Simulation summary

compound, space group, system, functional, remark, result
CuGeSbTe, R3m, +3.6% [0001]/[11-20] shear strain, DFT (r2SCAN), -, lowest optical phonon at the zone centre (negative if imaginary) 42.08 cm⁻¹
MoSi2-type Ti2Pd, I4/mmm, -, DFT (LDA), -, lowest optical phonon at the zone centre (negative if imaginary) 160.4 cm⁻¹
chromium disilicide (CrSi2), P4/mmm, -, DFT (r2SCAN), not the ground state, lowest optical phonon at the zone centre (negative if imaginary) 211.9 cm⁻¹
zinc diphosphide (ZnP2), P63/mmc, -, DFT (PBEsol), -, lowest optical phonon at the zone centre (negative if imaginary) 69.98 cm⁻¹
In3P2As, C222, -, DFT (r2SCAN), -, lowest optical phonon at the zone centre (negative if imaginary) 58.59 cm⁻¹; mean lattice thermal conductivity at 300 K 38.37 W/(m K); mean lattice thermal conductivity at 300 K with a single isotope of each element 38.51 W/(m K)
Ti4C3N, P4/mmm, -, PET-MAD-S 1.6 (machine-learned potential), -, lowest optical phonon at the zone centre (negative if imaginary) 188.2 cm⁻¹
AuPS2, Pm, +1% biaxial strain in the (100) plane, r²SCAN+D3(BJ), -, lowest optical phonon at the zone centre (negative if imaginary) 104.7 cm⁻¹
BeCdGe2As4, I-4, -, DFT (PBEsol), -, lowest optical phonon at the zone centre (negative if imaginary) 63.44 cm⁻¹
HfPt3, Pm-3m, lattice fixed to that of VPt3, MACE-MPA-0 (machine-learned potential), -, lowest optical phonon at the zone centre (negative if imaginary) 146.8 cm⁻¹
B19 TiAu, -, under biaxial strain of +1.5% in the (001) plane, DFT (r2SCAN), -, lowest optical phonon at the zone centre (negative if imaginary) 69.45 cm⁻¹
Ir2Rh2Cu, Cm, P = 10 GPa, DFT (PBEsol), -, lowest optical phonon at the zone centre (negative if imaginary) 154.2 cm⁻¹
CaCdSn, P63mc, -, DFT (r2SCAN), -, lowest optical phonon at the zone centre (negative if imaginary) 71.77 cm⁻¹
RbK2Br3, P-3m1, -, DFT (r2SCAN), -, lowest optical phonon at the zone centre (negative if imaginary) 53.04 cm⁻¹
Y2PdAg, P4/mmm, under biaxial strain of -1% in the (110) plane, hybrid DFT (HSE06), -, lowest optical phonon at the zone centre (negative if imaginary) 80.10 cm⁻¹
pyrite-type TiO2, Pa-3, -, MACE-MPA-0 (machine-learned potential), -, lowest optical phonon at the zone centre (negative if imaginary) -205.9 cm⁻¹
VSi2, Fddd, -, hybrid DFT (HSE06), -, lowest optical phonon at the zone centre (negative if imaginary) 214.1 cm⁻¹
In3AlTe6, R3, -, DFT (r2SCAN), -, lowest optical phonon at the zone centre (negative if imaginary) 38.52 cm⁻¹
V5Al, Cmmm, on the lattice of Nb5Al, DFT (r2SCAN), -, lowest optical phonon at the zone centre (negative if imaginary) -67.02 cm⁻¹
ZnAlPS, R3m, -, DFT (r2SCAN), -, lowest optical phonon at the zone centre (negative if imaginary) 91.65 cm⁻¹; mean electronic relative permittivity 6.337; lattice thermal conductivity across the c axis at 300 K 22.41 W/(m K); long-wavelength refractive index (mean over directions) 2.517; birefringence (extraordinary less ordinary index) 0.006
Pb3Ge2Se2Te3, Imm2, -, PET-MAD-S 1.6 (machine-learned potential), -, lowest optical phonon at the zone centre (negative if imaginary) -107.2 cm⁻¹
HgZnSn2Sb4, I-4, +4.5% shear strain between [110] and [001], DFT (PBEsol), -, lowest optical phonon at the zone centre (negative if imaginary) 30.09 cm⁻¹
arsenopyrite-type FeAsTe, -, [010] axis strained uniaxially by -3%, hybrid DFT (HSE06), -, lowest optical phonon at the zone centre (negative if imaginary) 109.2 cm⁻¹
indium sesquitelluride (In2Te3), I41md, -, DFT (r2SCAN), -, lowest optical phonon at the zone centre (negative if imaginary) 26.68 cm⁻¹
CdCoNiPb, F-43m, -, SevenNet-0 (machine-learned potential), -, lowest optical phonon at the zone centre (negative if imaginary) 85.50 cm⁻¹